With r²SCAN, we obtain for an interstitial H atom close to the interface between SiO$_2$ and 4H-SiC(1$\bar{1}$00) (1.8 Å into the 4H-SiC from interface 2, bonded to 1 Si at charge +1, bonded to 1 Si at charge -1) (remark: one site in one model; includes a wider rearrangement of the stack; involves a charge that breaks a bond of the interface's own; the defect moves or rebonds away from this site; the same calculation in HSE06 missed its lab check) a Fermi level above the 4H-SiC VBM at which charge states +1 and 0 have equal formation energy of 0.30 eV and a Fermi level above the 4H-SiC VBM at which charge states 0 and -1 have equal formation energy of 1.67 eV.
Calculations on a Si vacancy near the Al$_2$O$_3$/4H-SiC(0001) interface (Al$_2$O$_3$ on carbon-face (000$\bar{1}$) 4H-SiC, site in the SiC 4.0 Å away from interface 2, with 4 nearest-neighbour C) with HSE06 (remark: one site in one model; a metastable level; the defect moves or rebonds away from this site; includes a wider rearrangement of the stack; involves a charge that breaks a bond of the interface's own; not converged with the cell's size; this method missed its lab check) yield a Fermi level above the 4H-SiC VBM at which charge states +1 and -3 have equal formation energy of 1.44 eV.